DFT results

Q: What does PBE give for Hf3Co2Si3 (space group No. 63) ((001) in-plane biaxial strain of +1%)?
A: The longest Si bond length in the first coordination shell is 3.041 Å and the (001) out-of-plane strain is -0.594 %.

Task: estimate the PBEsol result for ordered Si2.5Ge0.5C2 (space group No. 8) (+1% strain applied along the [100] axis).
Answer: longest Si bond length in the first coordination shell 1.978 Å and average Poisson strain -0.198 %

Task: estimate the PBE+D3(BJ) result for silicon diselenide (SiSe2) (space group No. 72) ((100) in-plane biaxial strain of -1.5%).
Answer: longest Si bond length in the first coordination shell 2.292 Å and (100) out-of-plane strain 0.797 %

Q: What does PBE give for TiSi2O6 (space group No. 5) (-3.6% strain applied along the [010] axis)?
A: The longest Si bond length in the first coordination shell is 1.636 Å and the average Poisson strain is 0.002 %.

Q: What does PBEsol give for W2MoSi6 (space group No. 12) (-0.75% strain applied along the [100] axis)?
A: The longest Si bond length in the first coordination shell is 2.626 Å and the average Poisson strain is 0.133 %.

Q: What does PBE give for ordered Zr0.5Ti0.5Si (space group No. 31) ((001) in-plane biaxial strain of -0.5%)?
A: The longest Si bond length in the first coordination shell is 2.945 Å and the (001) out-of-plane strain is 0.259 %.

Q: What does PBEsol give for Ru5Si3 (space group No. 55) ((001) in-plane biaxial strain of -0.8%)?
A: The longest Si bond length in the first coordination shell is 3.046 Å and the (001) out-of-plane strain is 0.730 %.

Task: estimate the r2SCAN result for MoIrSiGe (space group No. 25) (P = 3 GPa).
Answer: longest Si bond length in the first coordination shell 3.072 Å and change in cell volume -1.228 %

Task: estimate the r2SCAN result for Ta3TiSi8 (space group No. 21) (-1.2% strain applied along the [010] axis).
Answer: longest Si bond length in the first coordination shell 3.222 Å and average Poisson strain 0.447 %

Task: estimate the PBE result for ordered Zr0.5Ti0.5Si2 (space group No. 22) ((001) in-plane biaxial strain of +2.4%).
Answer: longest Si bond length in the first coordination shell 3.360 Å and (001) out-of-plane strain -0.850 %

Q: What does r2SCAN give for W2GeSi3 (space group Pm) (-1.5% uniaxial strain along [001])?
A: The longest Si bond length in the first coordination shell is 2.692 Å and the average Poisson strain is 0.217 %.

Task: estimate the PBEsol result for Si2N2O (space group Cmc21) (+1.2% biaxial strain in the (010) plane).
Answer: longest Si bond length in the first coordination shell 1.739 Å and (010) out-of-plane strain -0.590 %